Compound, Symmetry, Case, Method, Remark, Result, experimental value
C49 TiSi2, Cmcm, -, DFT (LDA), -, DOS within ~0.2 eV of EF 0.259 states/eV per atom, -
In2AlAs3, Cmc21, -, DFT-PBE, -, calculated density 4.863 g/cm^3; mean distance to the closest neighbouring atom 2.574 angstrom; length of lattice vector a 4.248 angstrom; cell parameter along the b axis 22.14 angstrom; c-axis length 6.990 angstrom; average distance d_avg from As to the 2 nearest atoms 2.555 angstrom, -
Nb3W2Mo, P3m1, -, MACE-MPA-0 (machine-learned potential), without LO-TO splitting, highest phonon wavenumber at q = 0 (without LO–TO splitting) 254 cm^-1, -
zinc-blende GaN, -, -, PET-OMat-S (machine-learned potential), -, E_f -0.52 eV/atom, "GaN (P63mc): formation enthalpy -37.7 kcal/mol, or -0.817 eV/atom (standard heat of formation extracted from N2 equilibrium pressure curve, equilibrium N2 pressure)"
tetragonal Bi2O2Se, "I4/mmm, no. 139", "N_O, substituted fraction x = 1/10", DFT (LDA), "doubtful: the moment doesn't fit the electron count, so bands are partly filled on this k-mesh", total magnetic moment per cell 0.858 μ_B; maximum spin magnetic moment on a single atom 0.111 μ_B, -
tetragonal WMoN(110) surface, "I41md, no. 109", 4.5-Å-thick slab, DFT-PBEsol, -, mean distance to the closest neighbouring atom 1.973 angstrom; z_max − z_min of the slab's atomic positions 3.207 angstrom; shortest interatomic distance 1.929 angstrom, -
cubic Ta3Pb, "Pm-3n, no. 223", "Hf_Ta, substituted fraction x = 1/24", DFT-r2SCAN, -, substitution energy E_sub -0.10 eV, -
wurtzite AlP(11-20) surface, "P63mc, no. 186", 11.6-Å-thick slab, SevenNet-0 (machine-learned potential), -, surface energy 0.78 J m⁻², -
Li3PS4, I-42m, "neutral Li vacancy (site 2 of 2), 32-atom cell, from the pure elements", r²SCAN+D4, doubtful: it includes the strain energy of another functional's geometry, formation energy E_f 3.96 eV, -
monoclinic MgV2O6(110) surface, "C2/m, no. 12", 13.0-Å-thick slab, DFT-PBE, -, conduction band minimum below the vacuum level 5.24 eV, -
orthorhombic PtSi, Pnma, "(010) surface, 9.0 Å film", optB88-vdW, doubtful: it includes the strain energy of another functional's geometry, surface energy 1.58 J m⁻², -
Sn2GeSe6, P-31m, -, r²SCAN+D3(BJ), -, length of lattice vector a 6.497 angstrom; c-axis length 6.216 angstrom, -
monoclinic Ge15P, "C2/m, no. 12", distant dopant pair, AM05, doubtful: it includes the strain energy of another functional's geometry, binding energy Eb of the defect pair (negative for attraction) -0.011 eV, -
orthorhombic ordered Mg0.75Zn0.25S, "Cmmm, no. 65", "neutral V_S (next to 4 Mg and 2 Zn), 32 atoms per supercell, pure elements as reference", DFT-PBE, doubtful: it includes the strain energy of another functional's geometry, formation energy E_f 3.13 eV, -
CdHgS2, Cm, under +0.8% of biaxial strain in the (10-10) plane, DFT-PBE, -, calculated largest Eg near the Fermi energy 0.223 eV; calculated gap between the highest occupied and lowest unoccupied levels 0.223 eV, -
monoclinic PtPdTe4, "P21/c, no. 14", -, DFT-PBEsol, -, lowest optical phonon frequency at Γ (imaginary shown as negative) 45.92 cm^-1, -
Mg5ZnO6, C2/m, "Cu substituting for Mg (site 2 of 3), 20% Cu", DFT-HSE06, -, calculated gap between the highest occupied and lowest unoccupied levels 2.572 eV; total magnetic moment per cell 1 μ_B; maximum spin magnetic moment on a single atom 0.739 μ_B, -
hexagonal Mg2AuAgZn2, "P-6m2, no. 187", "Cd_Zn (next to 3 Au), substituted fraction x = 1/12", DFT-PBE, -, length of lattice vector a 4.559 angstrom; c-axis length 5.927 angstrom; average distance from the impurity site to the 3 nearest atoms 2.748 angstrom; change in average atomic volume 1.458 %, -
rhombohedral Ag3AsS3, "R3c, no. 161", "neutral As_i, 28 atoms per supercell, pure elements as reference", MACE-MPA-0+D3(BJ) (machine-learned potential), -, formation energy E_f 0.84 eV, -
orthorhombic Ag2CuSn(100) surface, "Pmn21, no. 31", 7.1-Å-thick slab, DFT-r2SCAN, -, DOS within ~0.2 eV of EF 0.308 states/eV per atom, -
Ga3TeSe2, -, freestanding sheet, rSCAN, -, calculated Eg 1.96 eV, -
1T-TiS2, -, "Ta_Ti, substituted fraction x = 1/9", GFN1-xTB (tight binding), doubtful: it relaxed to a cell whose proportions differ from the given one's by over 8%, DOS within ~0.4 eV of EF 0.607 states/eV per atom, -
In, -, "(001) film, about 13 Å thick, with Ti for the outermost In", DFT-PBE, -, degree of spin polarisation around EF 17.70 %; maximum spin magnetic moment on a single atom 0.933 μ_B, -
wurtzite MgTe(10-10) surface, -, 4.0-Å-thick slab, WC, doubtful: it includes the strain energy of another functional's geometry, surface energy 0.29 J m⁻², -